| crystal | symmetry | system | functional | remark | result |
|---|---|---|---|---|---|
| TiN(111), with a full layer of O in the places of the next N, and H on one O in three | - | reaction OH* + AcOH → OAc* + H2O (AcOH = acetic acid), 0.93 nm² cell | r²SCAN+rVV10 | not checked against measurements | reaction energy (from the separated reactants to the adsorbed products) -0.63 eV; reaction energy (from the separated reactants to the separated products) 0.18 eV; desorption energy of the gaseous product 0.81 eV |
| Ni substituting for Al at the Σ5 (210)[001] symmetric tilt grain boundary in L12 Al3Sc | - | one solute atom per 1.12 nm² | RPBE | not checked against measurements | segregation energy from a substitutional site in bulk Al3Sc (negative if bound) (most stable site) -0.81 eV |
| zinc-blende GeSi | F-43m | Ni on Si's site, ordered model, neutral, 1e20 defects/cm³ | PBEsol (partly with r²SCAN force constants) + T-matrix and Boltzmann transport | the same calculation in r2SCAN missed its lab check; rough, as its electronic state depends on the k-points; the real, disordered material conducts heat much less well; the force constants are rough; sensitive to a small gap between the defect's levels | mean phonon-defect scattering rate from the force-constant change alone (0.5 THz) 1.5 ns⁻¹; mean phonon-defect scattering rate from the force-constant change alone (1 THz) 380 ns⁻¹; mean phonon-defect scattering rate from the force-constant change alone (1.5 THz) 220 ns⁻¹; mean phonon-defect scattering rate from the force-constant change alone (2 THz) 54 ns⁻¹; mean phonon-defect scattering rate from the force-constant change alone (3 THz) 91 ns⁻¹; mean phonon-defect scattering rate from the force-constant change alone (4 THz) 86 ns⁻¹ |
| the gas-phase dissociative ionization e⁻ + Ni(CO)2(py) → Ni(CO)(py) + CO⁺ + 2 e⁻ | - | py: pyridine | r²SCAN-D4//ωB97X-D3(BJ) | not checked against measurements | thermochemical threshold energy at 0 K 15.40 eV |
| 2×1-reconstructed Ge(100) slab with both atoms of every dimer singly H-terminated | - | O atom (in ClMoO2; bonded to Mo; one of 2 alike) of the adsorbed product of the step Ge-H* + MoO2Cl2 → Ge-MoO2Cl* + HCl, coverage 0.78 per nm² | r²SCAN ΔSCF on r²SCAN+rVV10 geometries | its lab check passed, but had no case like this; the product may have lower forms; less sure, as electrons probably drifted into a level that the hole pulls down | core-level O 1s binding energy (from the vacuum level of the adsorbate-free surface, calibrated to one measured line) 535.02 eV |
| bilayer of WSSe (S-W-Se from the bottom) on MoSe2 midway between AbA BaB and AbA CbC stacking | - | sites lettered from the bottom, anions in capitals, strained to a common lattice | rev-vdW-DF2 in Quantum ESPRESSO on VASP's geometries | not checked against measurements; sensitive to the choice of valence shells | energy relative to AbA BaB stacking 20.41 meV per unit cell |
| clean Mo(110) | - | C atom (bonded to 2 H, C and S) of intact adsorbed BuSH, coverage 0.89 per nm² | r²SCAN on r²SCAN+rVV10 geometries | at best metastable, as a reacted form is lower | Bader charge of C (ground state) -0.10 e; Bader charge of C (with the core hole, counting its charge) -1.08 e; adsorbate's gain of Bader electrons with the core hole (which overstates the charge transfer) 0.70 |
| amorphous HfO2 | - | one Ne atom, at one cell's lowest site, centred 2.54 Å from the nearest atom of the undisturbed glass, closest contact Ne to O 2.60 Å | PBE0-D3(BJ) on r²SCAN+rVV10 geometries | not checked against measurements; a learned potential made the glass | solution energy (from the free gas, negative if bound) 0.21 eV |
| Cl-capped silicon (100)-(2×1) surface, one Cl on each atom of the dimers | - | reaction Cl* + Si2H6 → H* + SiH2(SiH3)Cl, 1.18 nm² cell | r²SCAN+rVV10 | this method missed its lab check on barriers | transition-state energy (relative to the separated reactants) 1.35 eV |
| gaseous IrCl2Br | - | name: bromodichloroiridium | ωB97M-V//ωB97X-D3(BJ) | - | electronic energy of the singlet relative to the triplet 0.27 eV; electronic energy of the quintet relative to the triplet 0.43 eV |
| cleavage of the SbCl–O bond in gas-phase SbOCl | - | - | ωB97M-V//ωB97X-D3(BJ) | not checked against measurements | bond dissociation energy at 0 K 4.34 eV |
| Si-site P-doped Si₃Ge (P-4m2, P/(P+Si) = 0.694%, N_P = 2.5×10²⁰ cm⁻³) | - | ordered alloy, periodic array of neutral dopants, site beside 4 Si, at the undoped r2SCAN lattice, site symmetry -42m, no spin-orbit coupling | LAK on r²SCAN geometries | not checked against measurements; another form is close in energy, and other methods may prefer it | energy of the conduction valley at 0.33 of the way from Γ to Z relative to the band edge (undoped host) 0.156 eV; change on doping in the energy of the conduction valley at 0.33 of the way from Γ to Z relative to the band edge -0.024 eV |
| NH₃ adsorbed on the clean Pt(111) surface | - | coverage 0.94 per nm², intact | vdW-DF2 | the same calculation in r2SCAN+rVV10 missed its lab check | adsorption energy (negative if bound) -0.87 eV |
| the gas-phase dissociative electron attachment e⁻ + GeOF → GeF⁻ + O | - | - | B2GP-PLYP-D3(BJ)//ωB97X-D3(BJ) | not checked against measurements | thermochemical threshold energy at 0 K 2.90 eV |
| the transition state of the gas-phase reaction HfCl4 + SiH(NH2)3 → HfHCl3 + SiCl(NH2)3 | - | singlet path; second reactant: a molecular model of a hydride on nitride; surface modeled: silicon nitride | ωB97X-D3(BJ) | another of the model's groups binds in the highest saddle, which may lie too low | magnitude of the imaginary frequency 84 cm-1; Hf-N distance (additional bond between the two reactants) 2.33 Å; Hf-N Mayer bond order (additional bond between the two reactants) 0.43; Hf-Si distance (additional bond between the two reactants) 3.02 Å; Hf-Si Mayer bond order (additional bond between the two reactants) 0.15; total Hirshfeld charge on the first reactant's atoms -0.19 e |
| La₄C₂Cl₅ | No. 71 | r2SCAN structure, axes a < b < c | r²SCAN + Boltzmann transport with a constant relaxation time | this method missed its lab check on Hall coefficients for a constant mean free path; without dispersion, so weakly bound layers or chains may lie too far apart; a component's sign depends on the scattering that is assumed; may not be converged; so anisotropic that a polycrystal's value can lie far from the mean; numerically unsure, as it hardly conducts in one direction | ordinary weak-field Hall coefficient at 295 K (negative if electron-like) (field along a) -35.3 ×10⁻¹⁰ m³/C; ordinary weak-field Hall coefficient at 295 K (negative if electron-like) (field along b) -21.5 ×10⁻¹⁰ m³/C; ordinary weak-field Hall coefficient at 295 K (negative if electron-like) (field along c) -20.3 ×10⁻¹⁰ m³/C; ordinary weak-field Hall coefficient at 295 K (negative if electron-like) (averaged over directions) -25.7 ×10⁻¹⁰ m³/C |
| Σ49 (853)[-111] symmetric tilt grain boundary in fcc Ir | - | - | RPBE | the same calculation in r2SCAN missed its lab check | grain boundary energy 1.506 J/m² |
| amorphous InGaZnO4 (cooled at 3 K/ps) | - | O atom (of those within 4 Å) whose 1s level changes most at an O vacancy (charge 0) | LAK on r²SCAN geometries | such values missed their lab check; a learned potential made the glass; some sites may ionize in a larger cell; some sites include a lasting rearrangement of the glass | size of the quadrupole coupling C_Q of ¹⁷O (mean over 27 sites) 3.59 MHz; size of the quadrupole coupling C_Q of ¹⁷O (lowest of 27 sites) 1.38 MHz; size of the quadrupole coupling C_Q of ¹⁷O (highest of 27 sites) 5.23 MHz; scatter (1σ) of the size of the quadrupole coupling C_Q of ¹⁷O (over 27 sites) 1.08 MHz; size of the quadrupole coupling C_Q of ¹⁷O (mean over the 3 sites where it's bonded to 2 Ga and 2 Zn) 2.34 MHz; size of the quadrupole coupling C_Q of ¹⁷O (mean over the 6 sites where it's bonded to 1 In, 1 Ga and 1 Zn) 4.14 MHz |
| amorphous In-Ga-Zn-O (In:Ga:Zn = 1:3:2) | - | O atom (bonded to 1 Ga and 2 Zn; 3.04 Å from the defect) at interstitial H (charge +1; as a hydroxyl; nearest metals Zn at 2.2 Å, Zn at 2.4 Å, Ga at 2.4 Å, Zn at 2.5 Å and Zn at 2.5 Å) | LAK on r²SCAN geometries | such values missed their lab check; a learned potential made the glass | quadrupole coupling C_Q of ¹⁷O 5.18 MHz |
| the gas-phase reaction La(nPr)3 → La(nPr)2 + nPr | - | - | a collision-limit estimate on CCSD(T)//PBE0-D3(BJ) | not checked against measurements | log10 of an upper bound on the high-pressure rate constant in s⁻¹ (200 °C) -9.1; log10 of an upper bound on the high-pressure rate constant in s⁻¹ (300 °C) -3.8; log10 of an upper bound on the high-pressure rate constant in s⁻¹ (400 °C) -0.1 |
| clean Ru(0001) | - | reaction Ru(EtCp)(dmpd) → C14H19Ru* + H* (by C-H scission; Ru(EtCp)(dmpd) = (2,4-dimethylpentadienyl)(ethylcyclopentadienyl)ruthenium) at a full inhibitor layer of bis(dimethylamino)dimethylsilane (bound by SiMe2(NMe2)2 → SiC6H17N2* + ½ H2; 1.9 per nm²), less one molecule per cell,, 1.57 nm² cell | rev-vdW-DF2//r²SCAN+rVV10 | not checked against measurements | reaction energy (from the separated reactants to the adsorbed products) -1.36 eV |
| delafossite palladium cobaltate | - | r2SCAN structure | DFT-PBEsol | - | mean Fermi velocity 5.60 ×10⁵ m/s |
| silanol-terminated SiO₂ (α-cristobalite, (101) face) with 4.9 single ≡Si–OH sites per nm² | - | Hf atom (in Cl3Hf; bonded to 3 Cl, and to 2 O of the surface) of the adsorbed product of the step O-H* + HfCl4 → O-HfCl3* + HCl, coverage 0.61 per nm² | PBEsol ΔSCF on r²SCAN+rVV10 geometries | not checked against measurements; the product may have lower forms; less sure for a transition metal in a compound | core-level Hf 4f7/2 binding-energy shift (relative to Hf bonded to 4 Cl in gaseous HfCl4) -1.05 eV |
| a 4-atom Ag cluster on W(110) | - | unreacted with the surface | DFT-PBEsol | the same calculation in r2SCAN+rVV10 missed its lab check | energy of the heaped or upright form less the flat-lying form 0.96 eV |
| 4H-SiC (P63mc) doped with bismuth to 3.0×10²¹ cm⁻³ (6.25% of the carbon sites) | - | periodic array of neutral dopants, site beside 4 Si (hexagonal), at the undoped r2SCAN lattice, site symmetry 3m, no spin-orbit coupling | HSE06 on r²SCAN geometries | not checked against measurements; another form is close in energy, and other methods may prefer it; the valence band edge is ill-defined | theoretical mean energy of the third-lowest majority-spin impurity band in the gap (above the valence band edge) 1.85 eV; theoretical bottom of the third-lowest majority-spin impurity band in the gap (above the valence band edge) 1.61 eV; theoretical top of the third-lowest majority-spin impurity band in the gap (above the valence band edge) 2.37 eV; filling of the third-lowest majority-spin impurity band in the gap 89 %; share on Bi of the third-lowest majority-spin impurity band in the gap 36 %; share on Bi's neighbors of the third-lowest majority-spin impurity band in the gap 21 % |
| amorphous In-Ga-Zn-O (In:Ga:Zn = 1:1:2) | - | O atom (neighbours Zn at 2.03 Å (which has 4 O), Zn at 2.11 Å (4 O), In at 2.11 Å (6 O), In at 2.32 Å (6 O)), defect-free, quenched sample 4, 1 eV broadening, energy scale calibrated to ZnO's measured peak | r²SCAN with half a core hole | such values missed their lab check; a learned potential made the glass | onset of the O K-edge absorption (where the cross-section reaches 0.25 Mb) 531.32 eV; centroid of the O K-edge absorption (over 528 to 548 eV) 538.27 eV; peak energy of the O K-edge absorption (1st of 4 peaks) 533.4 eV; peak energy of the O K-edge absorption (2nd of 4 peaks) 537.1 eV; peak energy of the O K-edge absorption (3rd of 4 peaks) 539.7 eV; peak energy of the O K-edge absorption (4th of 4 peaks) 545.2 eV |
| bare C54-TiSi₂(001) slab | - | reaction MoO2Br2 → MoOBr2* + O*, 1.57 nm² cell | rev-vdW-DF2//r²SCAN+rVV10 | not checked against measurements; other bonds change too; the slab has a lower form | reaction energy (from the separated reactants to the adsorbed products) -5.28 eV |
| amorphous In-Zn oxide (In:Zn = 5:1) | - | O atom (bonded to 3 In; 3.40 Å from the defect) at an O vacancy holding one H (charge -1; as H on metal; the missing O was bonded to 3 In; nearest metals In at 1.9 Å, In at 2.0 Å, In at 2.4 Å, In at 2.7 Å and Zn at 4.0 Å) | DFT-r2SCAN | not checked against measurements; a learned potential made the glass; the structure isn't a minimum in HSE06; it may ionize in a larger cell; metals trap two of the electrons, and in HSE06 such forms are almost never as stable as charge +1; without the cell's charged background, about 0.2 eV higher per unit of positive charge; with the core hole its sign may differ | initial-state O 1s binding-energy shift (relative to its element's mean in the defect-free film) 0.15 eV; initial-state O 1s binding-energy shift (relative to the same atom without the defect) 0.00 eV |
| gaseous Fe(vtms)(CO)4 | - | vtms: vinyltrimethylsilane | PBE0-D3(BJ) | - | shortest Fe-C distance (centre to ligand) 1.768 Å; longest Fe-C distance (centre to ligand) 2.121 Å; intrinsic atomic orbital charge on the central Fe 0.57 e; Bader charge on the central Fe 0.74 e |
| bare bixbyite Y2O3(111) | - | ligand transfer O* + Hacac → O-H* + acac*, which hands acac to a top Y atom (originally bonded to 5 O), 1.94 nm² cell | rev-vdW-DF2//r²SCAN+rVV10 | not checked against measurements; a lower path may exist | activation barrier (from the adsorbed state) 0.16 eV; transition-state energy (relative to the separated reactants) -1.24 eV; reverse barrier 0.97 eV |
| a-GaZnO (Ga:Zn = 1:1) | - | O atom (neighbours Ga at 1.87 Å (which has 4 O), Ga at 1.96 Å (3 O), Zn at 2.05 Å (4 O), Zn at 2.08 Å (4 O); 2.88 Å from the defect) at an O vacancy (charge +1; the missing O was bonded to 1 Ga and 2 Zn; nearest metals Ga at 1.7 Å, Zn at 2.0 Å, Zn at 2.1 Å, Zn at 2.9 Å and Zn at 3.8 Å) | LAK on r²SCAN geometries | not checked against measurements; a learned potential made the glass; this form is never the stable one in HSE06 | isotropic ¹⁷O hyperfine coupling -37.1 MHz; principal ¹⁷O hyperfine value (smallest in size) -29.3 MHz; principal ¹⁷O hyperfine value (middle in size) -29.3 MHz; principal ¹⁷O hyperfine value (largest in size) -52.6 MHz |
| the fifth transition state in the aqueous cleavage of the Si-O bond of Si(NH2)2(OH)-OSiH3 (a cluster model of silicon oxynitride) by HF with H3O⁺ | - | 3 further explicit waters, etchant at 1 mol/L, its parts already together, associative path; at this point: H transfer | ωB97M-V/SMD//B3LYP-D4 | - | Si-O Wiberg bond order (bond to the leaving group) 0.46; intrinsic atomic orbital charge on the central Si 1.84 e; intrinsic atomic orbital charge on the leaving O -0.90 e |